First-principles data

NaO2F2 (space group C2/m); PBEsol; density: 2.339 g/cm³; mean distance to the nearest neighbour: 1.726 Å; lattice constant a: 5.757 Å; lattice constant b: 3.635 Å; lattice constant c: 6.331 Å; β of the conventional cell: 94.83 °
In2Ga2As3Sb (space group Amm2); PET-MAD-S 1.6 (machine-learned potential); volume: 27.1 Å³ per atom
ScFeGa₅ (space group P4/mmm); r2SCAN+rVV10; computed band gap: 0.00 eV
BaSrCuAs₂ (space group Cmc2₁); PBEsol; bulk modulus: 46 GPa
KCuTe (space group Cmcm); r²SCAN; density: 3.062 g/cm³; mean distance to the nearest neighbour: 2.782 Å; lattice constant a: 6.919 Å; lattice constant b: 13.39 Å; lattice constant c: 5.390 Å; mean distance from the Te site to its 2 nearest neighbours: 2.443 Å
CsMgBiBr₆ (space group P312); PET-OMat-S (machine-learned potential); formation energy: -1.41 eV per atom
ordered Rb₀.₅Li₀.₅I (space group Cmcm); r²SCAN; mean electronic relative permittivity: 2.901; long-wavelength refractive index (mean over directions): 1.703
NiAu₅ (space group Cmmm); r2SCAN+rVV10; formation energy: 0.07 eV per atom
Cu₄TiTe₄ (space group I4̄2m), uniaxial [110] strain of +1.5%; HISS+SOC; computed smallest direct gap: 1.885 eV
SbTeS2 (space group P1); optB86b-vdW (remark: doubtful: it includes the strain energy of another functional's geometry); formation energy: -0.17 eV per atom
SnZnSeTe (space group Pm); PBEsol; lowest optical phonon at the zone centre (negative if imaginary): 39.15 cm⁻¹
Zr₂TaC₂N (space group I4/mmm); r²SCAN; formation energy: -1.13 eV per atom
Na2In3Br5 (space group C2/m); HSE06; computed band gap: 2.52 eV
Rh3Pt3Au2Zn4 (space group I4/mmm), -0.8% uniaxial strain along [001]; HSE06; volume: 14.5 Å³ per atom
SnHg₄Se₂Te₃ (space group R3m); LDA; density of states within about 0.2 eV of the Fermi level: 0.292 states/eV per atom
ordered Cd₀.₂Zn₀.₈S (space group R3m); LDA; electron effective mass: 0.15 electron masses